Computed values

* KAg5S3 (P-62c): r2SCAN shifted to the HSE06 gap long-wavelength refractive index 2.56, high-frequency relative permittivity 6.54, n(589 nm) 2.96, birefringence in the long-wavelength limit 0.068, Δn at 589 nm 0.082, direct absorption onset at α = 1 μm⁻¹ 1.91 eV
* NaAlP (C2/m): r2SCAN shifted to the HSE06 gap long-wavelength refractive index 2.72, high-frequency relative permittivity 7.40, n(589 nm) 3.15, birefringence in the long-wavelength limit 0.174, Δn at 589 nm 0.460, direct absorption onset at α = 1 μm⁻¹ 2.15 eV
* Yb(OH)3 (R-3): r2SCAN shifted to the HSE06 gap long-wavelength refractive index 1.59, high-frequency relative permittivity 2.53, n(589 nm) 1.60, birefringence in the long-wavelength limit 0.001, Δn at 589 nm 0.001, V-number 74
* TlAsTeO6 (P312): r2SCAN shifted to the HSE06 gap long-wavelength refractive index 1.91, high-frequency relative permittivity 3.63, n(589 nm) 1.95, birefringence in the long-wavelength limit 0.012, Δn at 589 nm 0.001, V-number 25
* LiVSi2O6 (C2/c): r2SCAN+U shifted to the HSE06 gap long-wavelength refractive index 1.73, high-frequency relative permittivity 2.98, n(589 nm) 1.75, birefringence in the long-wavelength limit 0.059, Δn at 589 nm 0.068, V-number 49
* CuGaOS (P21/c): r2SCAN shifted to the HSE06 gap long-wavelength refractive index 2.34, high-frequency relative permittivity 5.50, n(589 nm) 2.46, birefringence in the long-wavelength limit 0.201, Δn at 589 nm 0.632, direct absorption onset at α = 1 μm⁻¹ 1.37 eV
* CsHoSnCl6 (P312): r2SCAN+rVV10 shifted to the HSE06 gap long-wavelength refractive index 1.75, high-frequency relative permittivity 3.07, n(589 nm) 1.80, birefringence in the long-wavelength limit 0.044, Δn at 589 nm 0.052, V-number 23
* NaTlTiCl6 (P312): r2SCAN+rVV10 shifted to the HSE06 gap long-wavelength refractive index 1.97, high-frequency relative permittivity 3.88, n(589 nm) 2.12, birefringence in the long-wavelength limit 0.029, Δn at 589 nm 0.051, direct absorption onset at α = 1 μm⁻¹ 2.65 eV
* LaSe2Br2 (P-1): r2SCAN+rVV10 shifted to the HSE06 gap long-wavelength refractive index 2.39, high-frequency relative permittivity 5.69, n(589 nm) 2.83, birefringence in the long-wavelength limit 0.395, Δn at 589 nm 1.100, direct absorption onset at α = 1 μm⁻¹ 1.53 eV
* Zn2NiSbO6 (P21/m): r2SCAN+U shifted to the HSE06 gap long-wavelength refractive index 2.51, high-frequency relative permittivity 6.31, n(589 nm) 3.11, birefringence in the long-wavelength limit 0.593, Δn at 589 nm 1.665, direct absorption onset at α = 1 μm⁻¹ 1.49 eV
* GeSbTe (Pnna): r2SCAN+rVV10 shifted to the HSE06 gap long-wavelength refractive index 3.57, high-frequency relative permittivity 12.7, n(589 nm) 4.16, birefringence in the long-wavelength limit 0.023, Δn at 589 nm 0.149, direct absorption onset at α = 1 μm⁻¹ 1.26 eV
* Ba2IBrF2 (P4mm): r2SCAN shifted to the HSE06 gap+SOC long-wavelength refractive index 1.83, high-frequency relative permittivity 3.36, n(589 nm) 1.87, birefringence in the long-wavelength limit 0.020, Δn at 589 nm 0.022, V-number 35